Calculated properties

Compound	Symmetry	Case	Theory	Average volume per atom [Å3/atom]
AsSI	C2/m	-	MACE-MPA-0+D3(BJ) (machine-learned potential)	27.6
Mg4CoPt3Sb4	P-43m	-	PET-OMat-S (machine-learned potential)	20.7
ZnBa<sub>2</sub>SeO<sub>6</sub>	Fm-3m	-	r2SCAN	12.7
GaTi<sub>2</sub>N	R3m	-	PBEsol	12.7
CuAgGa2Se4	I-4	-	HSE06	23.6
Pd2CuAl3	P4/mmm	-	HSE06	13.9
SrPdCuGe₂	I-4m2, No. 119	pressurized to 12 GPa	SG4	16.9
KCdSbCl6	P312	-3% biaxial strain in the (0001) plane	SevenNet-0+D3(BJ) (machine-learned potential)	29.8